Relaxed structures from a DFT study of interstitial F at the Ga core of the perfect 60° dislocation in GaAs (F-43m)

They can include metastable forms and reference structures, such as a clean host or a free molecule. Learned potentials proposed many of the starting structures, and made any amorphous part.

The defect in the dipole's cell (As288FGa288, charge -2, net moment 1 μB), relaxed in r2SCAN:
577
Lattice="18.9511 -19.7375 -0.8986 22.6495 19.7375 0.508 0 0 16.0337" pbc="T T T"
As 24.832 -0.415 -0.214
As 23.014 -3.703 0.016
Ga 18.333 -2.882 0.003
Ga 25.321 -2.853 0.017
Ga 23.178 -6.166 0.142
As 16.097 -3.758 0.089
F 30.571 -0.151 0.078
As 20.649 -16.857 0.207
Ga 23.025 -16.022 0.206
As 23.189 -13.555 0.236
As 25.607 -10.268 0.232
Ga 20.922 -9.452 0.223
As 20.871 -6.992 0.165
As 27.959 -6.906 0.208
Ga 16.262 -6.2 0.225
As 30.337 -3.399 0.182
Ga 16.102 -16.045 0.257
As 16.268 -13.589 0.323
Ga 25.553 -12.758 0.252
Ga 18.57 -12.746 0.263
As 18.618 -10.289 0.267
Ga 27.953 -9.42 0.271
Ga 30.297 -5.938 0.273
Ga 14.059 -9.492 0.385
As 14.007 -7.068 0.391
Ga 11.646 -3.022 0.416
As 11.14 -0.647 0.385
As 11.777 -10.304 0.511
Ga 32.887 -2.667 0.462
Ga 9.473 -6.373 0.622
As 33.508 -0.256 0.585
Ga 35.896 0.429 0.633
As 7.161 -7.052 0.728
As 9.472 -3.989 0.744
As 40.454 -0.439 0.656
As 36.447 2.857 0.822
Ga 5.173 -2.856 0.876
Ga 1.213 0.442 1.045
Ga 32.109 3.93 1
Ga 34.427 7.022 0.956
As 5.717 -0.439 1.071
Ga 8.14 0.331 1.066
As 8.824 2.746 1.139
As 32.118 6.33 1.061
As 29.881 3.075 1.201
Ga 29.811 10.276 1.172
Ga 11.357 3.457 1.268
As 11.314 6.009 1.253
Ga 13.651 6.934 1.331
Ga 27.557 7.085 1.274
As 13.656 9.454 1.277
As 27.515 9.505 1.278
Ga 16.003 10.277 1.35
As 16.065 12.762 1.348
Ga 25.332 13.589 1.347
Ga 25.447 3.734 1.442
As 18.405 6.151 1.417
As 25.31 6.185 1.375
Ga 20.714 6.978 1.417
As 20.67 9.441 1.382
Ga 22.976 10.277 1.36
As 23.029 12.736 1.381
Ga 18.426 13.559 1.393
As 18.629 16.02 1.448
As 25.507 16.042 1.419
As 14.443 -0.545 1.55
As 16.252 2.835 1.472
As 23.206 2.859 1.531
Ga 18.557 3.684 1.506
Ga 21.001 16.863 1.459
Ga 16.672 0.385 1.678
Ga 23.624 0.416 1.749
Ga 30.303 0.71 1.714
As 21.361 -0.44 1.764
As 28.172 -0.349 1.874
As 19.517 -3.718 2.029
Ga 21.794 -2.881 1.991
As 26.594 -3.659 2.066
Ga 14.93 -2.932 2.075
Ga 28.927 -2.725 2.105
As 17.192 -16.885 2.248
Ga 19.527 -16.026 2.216
Ga 22.033 -12.735 2.24
As 22.088 -10.27 2.23
Ga 24.418 -9.45 2.226
As 17.416 -7.018 2.229
As 24.382 -6.978 2.164
Ga 19.694 -6.173 2.161
Ga 26.708 -6.129 2.186
As 19.704 -13.566 2.26
Ga 15.166 -12.743 2.342
As 29.118 -10.307 2.295
Ga 17.475 -9.466 2.276
As 31.474 -6.87 2.302
As 15.192 -10.305 2.374
Ga 12.866 -6.273 2.412
Ga 33.853 -6.101 2.44
As 12.749 -3.859 2.399
Ga 10.632 -9.535 2.539
As 34.016 -3.619 2.471
As 10.61 -7.133 2.598
Ga 36.451 -2.854 2.552
As 36.974 -0.425 2.64
Ga 39.351 0.415 2.656
Ga 32.514 0.689 2.685
Ga 6.074 -6.211 2.758
Ga 8.463 -3.097 2.791
As 6.162 -3.778 2.854
Ga 35.429 3.764 2.85
As 35.528 6.193 2.939
As 2.289 -0.413 3.041
As 33.148 3.049 2.976
As 9.054 -0.729 3.093
Ga 4.662 0.439 3.074
As 5.209 2.868 3.106
Ga 7.655 3.626 3.137
Ga 30.985 7.092 3.092
As 30.959 9.5 3.15
Ga 28.776 3.87 3.207
As 7.761 6.118 3.162
Ga 10.139 6.902 3.236
As 12.666 2.708 3.312
As 28.708 6.289 3.251
Ga 12.487 10.34 3.259
Ga 26.394 10.303 3.3
As 26.425 12.741 3.336
Ga 13.144 0.236 3.43
Ga 14.987 3.639 3.431
As 14.876 6.126 3.36
As 21.882 6.156 3.429
Ga 17.207 6.966 3.405
Ga 24.164 7.001 3.381
As 17.18 9.443 3.362
As 24.112 9.453 3.359
Ga 19.51 10.262 3.384
As 19.574 12.727 3.394
Ga 21.902 13.563 3.393
Ga 24.437 16.893 3.436
As 19.765 2.856 3.538
As 26.59 2.919 3.465
Ga 22.044 3.697 3.52
As 22.105 16.021 3.453
As 17.897 -0.446 3.729
Ga 20.16 0.408 3.729
As 24.788 -0.432 3.822
Ga 27.002 0.501 3.795
As 23.011 -3.709 4.027
Ga 18.334 -2.882 4.012
Ga 25.319 -2.864 4.029
As 16.098 -3.757 4.097
As 20.645 -16.857 4.212
Ga 23.024 -16.023 4.212
As 23.188 -13.556 4.243
As 25.606 -10.269 4.24
Ga 20.921 -9.454 4.232
As 20.869 -6.994 4.174
As 27.958 -6.91 4.215
Ga 16.262 -6.199 4.233
Ga 23.176 -6.17 4.152
As 30.335 -3.417 4.185
Ga 16.108 -16.045 4.268
As 16.267 -13.588 4.332
Ga 25.553 -12.759 4.261
Ga 18.569 -12.746 4.272
As 18.617 -10.289 4.275
Ga 27.954 -9.425 4.28
Ga 30.302 -5.965 4.277
Ga 14.061 -9.49 4.394
As 14.008 -7.066 4.399
Ga 11.644 -3.024 4.423
As 11.14 -0.649 4.395
As 11.779 -10.301 4.521
Ga 32.89 -2.723 4.476
Ga 9.472 -6.377 4.63
As 40.443 -0.436 4.648
As 7.16 -7.059 4.736
As 33.514 -0.305 4.661
Ga 35.916 0.433 4.662
As 9.471 -3.993 4.753
As 36.45 2.862 4.836
Ga 5.176 -2.855 4.882
Ga 1.207 0.443 5.044
Ga 32.131 3.945 5.018
Ga 34.433 7.027 4.967
As 5.724 -0.438 5.078
Ga 8.146 0.334 5.075
As 8.825 2.748 5.147
As 32.123 6.341 5.075
As 29.885 3.126 5.226
Ga 29.812 10.266 5.178
Ga 11.358 3.457 5.277
As 11.315 6.009 5.261
Ga 13.651 6.932 5.339
Ga 27.573 7.046 5.281
As 13.656 9.453 5.284
As 27.522 9.477 5.284
As 16.064 12.763 5.348
Ga 25.33 13.595 5.35
As 18.403 6.15 5.423
As 25.311 6.185 5.387
Ga 20.711 6.979 5.424
As 20.668 9.44 5.389
Ga 16.003 10.277 5.354
Ga 22.973 10.278 5.367
As 23.03 12.736 5.388
Ga 18.425 13.559 5.397
As 18.628 16.022 5.447
As 25.509 16.046 5.424
As 16.249 2.835 5.479
As 23.214 2.859 5.544
Ga 18.554 3.684 5.514
Ga 25.457 3.738 5.465
Ga 21.001 16.865 5.463
As 14.441 -0.546 5.557
Ga 16.67 0.385 5.683
As 21.352 -0.44 5.783
As 28.269 -0.352 5.826
Ga 23.61 0.417 5.784
As 19.516 -3.718 6.038
Ga 21.793 -2.881 6.003
As 26.606 -3.648 6.079
Ga 14.93 -2.933 6.082
Ga 28.959 -2.757 6.132
Ga 30.279 0.896 6.059
Ga 19.532 -16.024 6.225
Ga 22.036 -12.732 6.248
As 22.091 -10.267 6.238
Ga 24.421 -9.447 6.235
As 17.416 -7.018 6.238
As 24.388 -6.973 6.173
Ga 19.694 -6.173 6.171
Ga 26.717 -6.125 6.197
As 17.2 -16.884 6.258
As 19.707 -13.565 6.268
As 29.118 -10.31 6.304
Ga 17.475 -9.465 6.285
As 31.475 -6.877 6.314
Ga 15.169 -12.74 6.353
As 15.193 -10.303 6.384
Ga 12.866 -6.273 6.421
Ga 33.858 -6.119 6.448
As 12.748 -3.859 6.407
Ga 10.633 -9.534 6.55
As 34.026 -3.641 6.484
As 10.61 -7.133 6.607
Ga 36.462 -2.864 6.559
As 36.999 -0.436 6.65
Ga 39.371 0.416 6.661
Ga 32.588 0.708 6.727
Ga 6.074 -6.209 6.762
Ga 8.463 -3.095 6.799
As 6.161 -3.776 6.862
Ga 35.445 3.772 6.868
As 2.289 -0.412 7.039
As 33.158 3.07 7.001
As 35.53 6.199 6.953
As 9.053 -0.727 7.103
Ga 4.661 0.439 7.077
As 5.208 2.868 7.112
Ga 7.654 3.625 7.145
Ga 30.99 7.094 7.111
As 7.76 6.117 7.171
Ga 10.139 6.9 7.245
As 30.96 9.502 7.161
As 12.667 2.708 7.321
Ga 28.797 3.857 7.303
As 28.717 6.281 7.28
Ga 12.488 10.333 7.268
Ga 26.389 10.312 7.289
As 26.423 12.748 7.335
Ga 13.147 0.236 7.44
Ga 14.987 3.639 7.44
As 14.876 6.126 7.368
As 21.878 6.158 7.435
Ga 17.207 6.966 7.412
Ga 24.16 7.002 7.391
As 17.179 9.442 7.368
As 24.11 9.454 7.365
Ga 19.51 10.262 7.391
As 19.575 12.726 7.398
Ga 21.903 13.563 7.399
Ga 24.439 16.893 7.442
As 19.761 2.858 7.544
As 26.605 2.906 7.478
Ga 22.04 3.7 7.526
As 22.107 16.021 7.456
As 17.884 -0.448 7.737
Ga 20.143 0.408 7.738
As 24.841 -0.423 7.822
Ga 27.085 0.492 7.809
As 23.018 -3.704 8.036
Ga 18.332 -2.882 8.02
Ga 25.328 -2.861 8.046
As 16.096 -3.759 8.105
As 20.65 -16.856 8.22
Ga 23.026 -16.022 8.22
As 25.607 -10.269 8.249
Ga 20.924 -9.452 8.24
As 20.872 -6.991 8.182
As 27.958 -6.91 8.228
Ga 16.261 -6.201 8.242
Ga 23.18 -6.166 8.162
As 30.342 -3.426 8.21
Ga 16.116 -16.044 8.279
As 16.272 -13.587 8.342
As 23.19 -13.555 8.252
Ga 25.553 -12.759 8.269
Ga 18.574 -12.744 8.281
As 18.62 -10.288 8.284
Ga 27.954 -9.426 8.29
Ga 30.304 -5.973 8.29
Ga 14.059 -9.493 8.404
As 14.006 -7.068 8.408
Ga 11.647 -3.023 8.432
As 11.141 -0.647 8.403
As 11.776 -10.306 8.531
Ga 32.896 -2.747 8.484
Ga 9.472 -6.372 8.638
As 40.464 -0.44 8.649
As 7.16 -7.05 8.742
As 33.553 -0.338 8.668
Ga 35.952 0.429 8.671
As 9.472 -3.988 8.761
Ga 5.173 -2.855 8.891
As 36.458 2.862 8.851
Ga 1.22 0.443 9.048
Ga 34.427 7.02 8.983
As 5.714 -0.438 9.087
Ga 8.137 0.332 9.082
Ga 32.103 3.924 9.054
As 32.117 6.325 9.091
As 8.823 2.746 9.156
Ga 29.81 10.278 9.184
As 29.905 3.006 9.301
Ga 11.357 3.456 9.286
As 11.314 6.008 9.271
Ga 13.65 6.931 9.349
Ga 27.548 7.096 9.269
As 13.656 9.452 9.295
As 27.511 9.513 9.279
As 18.403 6.152 9.433
As 25.309 6.179 9.388
Ga 20.712 6.98 9.433
As 20.669 9.442 9.397
Ga 16.005 10.27 9.363
Ga 22.974 10.28 9.375
As 23.028 12.738 9.396
As 16.069 12.753 9.356
Ga 18.429 13.553 9.404
Ga 25.331 13.591 9.358
As 25.507 16.044 9.433
As 16.25 2.837 9.489
As 23.208 2.861 9.544
Ga 18.554 3.686 9.522
Ga 25.457 3.726 9.479
As 18.638 16.014 9.453
Ga 21.009 16.862 9.469
As 14.442 -0.544 9.566
Ga 16.67 0.387 9.695
As 21.35 -0.441 9.775
Ga 23.608 0.418 9.768
As 28.304 -0.343 9.862
As 19.516 -3.718 10.046
Ga 21.793 -2.881 10.01
As 26.608 -3.649 10.092
Ga 14.932 -2.931 10.091
Ga 19.538 -16.023 10.234
As 22.091 -10.267 10.247
Ga 24.421 -9.447 10.244
As 17.417 -7.017 10.246
As 24.388 -6.974 10.182
Ga 19.694 -6.172 10.178
Ga 26.715 -6.122 10.209
Ga 28.958 -2.741 10.151
As 17.208 -16.883 10.268
As 19.709 -13.564 10.278
Ga 22.037 -12.732 10.257
As 29.118 -10.308 10.314
Ga 17.477 -9.464 10.293
As 31.477 -6.875 10.328
Ga 15.173 -12.739 10.362
As 15.195 -10.302 10.392
Ga 12.867 -6.271 10.43
As 12.751 -3.857 10.416
Ga 33.863 -6.129 10.454
As 34.043 -3.657 10.486
Ga 30.274 0.858 10.544
Ga 10.633 -9.527 10.557
As 10.611 -7.126 10.615
Ga 36.475 -2.868 10.563
As 37.048 -0.445 10.646
Ga 39.4 0.416 10.66
Ga 32.692 0.676 10.739
Ga 6.073 -6.207 10.772
Ga 8.462 -3.094 10.808
As 6.16 -3.774 10.871
Ga 35.452 3.772 10.885
As 33.169 3.067 11.02
As 35.536 6.2 10.963
As 9.05 -0.726 11.11
As 2.284 -0.412 11.053
Ga 4.655 0.439 11.089
As 5.207 2.868 11.121
Ga 30.979 7.111 11.111
Ga 7.653 3.625 11.155
Ga 28.757 3.96 11.23
As 7.76 6.117 11.18
As 30.96 9.517 11.165
As 12.667 2.707 11.33
As 28.685 6.36 11.259
Ga 10.139 6.901 11.254
Ga 12.488 10.335 11.279
Ga 26.39 10.311 11.306
As 26.423 12.747 11.347
Ga 13.148 0.235 11.45
Ga 14.987 3.64 11.449
As 14.876 6.126 11.378
As 21.881 6.157 11.443
Ga 17.207 6.967 11.423
Ga 24.164 7.001 11.395
As 17.18 9.443 11.38
As 24.111 9.454 11.373
Ga 19.51 10.262 11.401
As 19.574 12.727 11.41
Ga 21.902 13.564 11.41
As 26.611 2.89 11.473
Ga 22.043 3.698 11.534
As 22.105 16.022 11.468
Ga 24.437 16.892 11.452
As 19.764 2.858 11.552
As 17.895 -0.445 11.745
Ga 20.157 0.41 11.743
As 24.775 -0.434 11.814
Ga 27.014 0.437 11.793
As 23.011 -3.71 12.043
Ga 18.334 -2.88 12.028
As 16.099 -3.756 12.113
Ga 25.318 -2.861 12.052
As 20.65 -16.857 12.231
Ga 23.026 -16.022 12.23
Ga 20.922 -9.453 12.249
As 20.869 -6.994 12.191
As 27.964 -6.902 12.237
Ga 23.176 -6.17 12.171
As 30.361 -3.402 12.217
Ga 16.118 -16.044 12.289
As 23.19 -13.554 12.261
Ga 25.554 -12.757 12.278
Ga 18.574 -12.745 12.29
As 18.619 -10.289 12.292
As 25.609 -10.266 12.258
Ga 27.955 -9.419 12.299
Ga 16.265 -6.197 12.25
Ga 30.309 -5.952 12.303
As 16.274 -13.588 12.35
Ga 14.064 -9.485 12.412
As 14.01 -7.062 12.416
Ga 11.647 -3.023 12.441
As 11.14 -0.647 12.409
As 11.782 -10.29 12.538
Ga 32.945 -2.733 12.483
Ga 9.472 -6.372 12.647
As 33.681 -0.362 12.673
As 40.455 -0.437 12.67
Ga 36.023 0.41 12.672
As 7.16 -7.05 12.752
As 9.472 -3.988 12.769
Ga 5.171 -2.854 12.901
As 36.47 2.854 12.86
Ga 34.435 7.039 12.987
As 5.711 -0.437 13.097
Ga 8.133 0.33 13.091
Ga 1.214 0.441 13.064
Ga 32.104 3.977 13.051
As 32.124 6.368 13.089
As 8.822 2.745 13.164
As 29.836 3.232 13.24
Ga 29.81 10.277 13.195
Ga 30.347 0.865 13.328
Ga 11.357 3.456 13.294
As 11.314 6.008 13.279
Ga 27.55 7.089 13.295
As 13.656 9.453 13.305
As 27.513 9.508 13.299
As 18.405 6.151 13.442
As 25.309 6.179 13.396
Ga 13.651 6.933 13.358
Ga 20.714 6.979 13.441
As 20.669 9.442 13.407
Ga 16.004 10.275 13.375
Ga 22.975 10.278 13.384
As 23.028 12.737 13.406
As 16.065 12.759 13.373
Ga 18.426 13.557 13.416
Ga 25.331 13.592 13.369
As 25.505 16.044 13.443
As 16.251 2.836 13.497
Ga 18.556 3.685 13.531
Ga 25.462 3.725 13.461
As 18.633 16.019 13.47
Ga 21.004 16.865 13.482
As 14.445 -0.544 13.574
As 23.213 2.86 13.553
Ga 16.673 0.386 13.702
As 21.35 -0.44 13.792
As 28.282 -0.295 13.817
Ga 23.609 0.416 13.788
Ga 21.791 -2.881 14.017
As 19.515 -3.719 14.054
As 26.617 -3.632 14.094
Ga 14.932 -2.931 14.1
Ga 28.96 -2.681 14.14
Ga 19.536 -16.024 14.244
As 24.391 -6.969 14.189
Ga 19.693 -6.173 14.187
Ga 26.718 -6.108 14.215
As 17.206 -16.884 14.28
As 19.709 -13.564 14.286
Ga 22.037 -12.731 14.266
As 22.092 -10.266 14.255
As 29.118 -10.307 14.322
Ga 17.474 -9.467 14.302
Ga 24.422 -9.443 14.252
As 17.415 -7.019 14.255
As 31.473 -6.869 14.339
Ga 15.164 -12.745 14.368
As 15.192 -10.306 14.4
Ga 12.868 -6.27 14.439
As 12.75 -3.856 14.425
Ga 33.856 -6.112 14.472
As 34.027 -3.638 14.52
Ga 10.633 -9.527 14.566
As 10.611 -7.127 14.624
Ga 36.462 -2.861 14.58
Ga 32.453 0.665 14.578
As 37.036 -0.441 14.692
Ga 39.389 0.414 14.691
Ga 6.074 -6.208 14.782
Ga 8.463 -3.095 14.816
As 6.161 -3.775 14.879
Ga 35.413 3.755 14.876
As 33.13 3.029 14.993
As 35.526 6.188 14.963
As 9.052 -0.726 15.116
As 2.282 -0.413 15.067
Ga 4.654 0.438 15.1
As 5.207 2.867 15.131
Ga 30.981 7.108 15.124
Ga 7.653 3.624 15.163
As 7.76 6.117 15.188
As 30.96 9.514 15.177
As 12.667 2.708 15.338
Ga 28.757 3.923 15.291
As 28.695 6.333 15.287
Ga 10.139 6.902 15.261
Ga 12.487 10.341 15.286
Ga 26.39 10.311 15.32
As 14.877 6.127 15.386
Ga 17.208 6.967 15.431
Ga 24.164 6.999 15.403
As 17.18 9.444 15.39
As 24.112 9.453 15.382
Ga 19.511 10.263 15.41
As 19.573 12.728 15.42
As 26.423 12.747 15.359
Ga 21.902 13.564 15.419
Ga 13.147 0.236 15.456
As 26.593 2.911 15.486
Ga 14.988 3.64 15.457
Ga 22.044 3.699 15.539
As 21.881 6.157 15.452
As 22.103 16.022 15.479
Ga 24.436 16.891 15.463
As 19.765 2.857 15.561
As 17.892 -0.447 15.756
Ga 20.152 0.408 15.755
Ga 27.083 0.489 15.791
